Task: estimate the SevenNet-l3i5 (machine-learned potential) result for MgZn₄Se₂Te₃ (space group I-4m2) (+2.4% uniaxial strain along [001], other dimensions held).
Answer: E(ε) − E(0) 2.922 meV/atom and applied uniaxial stress (σ > 0 for tension) 1.403 GPa

Q: What does r²SCAN give for BeTe (space group F-43m) (+3.38% shear strain between [110] and [001])?
A: The E(ε) − E(0) is 4.212 meV/atom and the shear stress is 1.760 GPa.

Task: estimate the GGA-PBEsol result for HgTl₂PbBr₄ (space group C2/m) (-0.75% biaxial strain in the (010) plane).
Answer: E(ε) − E(0) 0.281 meV/atom and half-trace of the in-plane stress tensor (compression negative) -0.187 GPa

Task: estimate the r²SCAN result for Ga₃PAs₂ (space group P3m1) (+0.5% uniaxial strain along [0001]).
Answer: E(ε) − E(0) 0.211 meV/atom and applied uniaxial stress (σ > 0 for tension) 0.749 GPa

Task: estimate the Stillinger-Weber (force field) result for Hg₄ZnSe₂Te₃ (space group Imm2) (+3% shear strain between [001] and [010]).
Answer: E(ε) − E(0) 1.826 meV/atom and shear stress 0.646 GPa

Q: What does r²SCAN-L give for Zn₂SSe (space group R3m) (+1% biaxial strain in the (0001) plane)?
A: The E(ε) − E(0) is 1.654 meV/atom and the half-trace of the in-plane stress tensor (compression negative) is 1.260 GPa.

Task: estimate the r²SCAN result for CdSnS₂ (space group C2/m) (-2.4% biaxial strain in the (001) plane).
Answer: E(ε) − E(0) 9.835 meV/atom and half-trace of the in-plane stress tensor (compression negative) -2.991 GPa

Task: estimate the GGA-PBEsol result for AgF₂H (space group P6₃/mmc) (+4.5% shear strain between [1-100] and [0001]).
Answer: E(ε) − E(0) 0.317 meV/atom and shear stress 0.168 GPa

Task: estimate the Stillinger-Weber (force field) result for zinc-blende ZnS (space group F-43m) (-3% uniaxial strain along [001]).
Answer: E(ε) − E(0) 3.056 meV/atom and applied uniaxial stress (σ > 0 for tension) -1.655 GPa

Q: What does GGA-PBEsol give for Bi2O2Se (space group I4/mmm) (+1.5% uniaxial strain along [001], other dimensions held)?
A: The E(ε) − E(0) is 1.338 meV/atom and the applied uniaxial stress (σ > 0 for tension) is 1.818 GPa.

Task: estimate the GGA-PBEsol result for Hf3Fe2Ni (space group P4/mmm) (+3% uniaxial strain along [100], other dimensions held) (remark: doubtful).
Answer: E(ε) − E(0) 12.24 meV/atom

Q: What does GGA-PBEsol give for Cd5SeTe4 (space group R3m) (-2% biaxial strain in the (0001) plane)?
A: The E(ε) − E(0) is 6.208 meV/atom and the half-trace of the in-plane stress tensor (compression negative) is -1.532 GPa.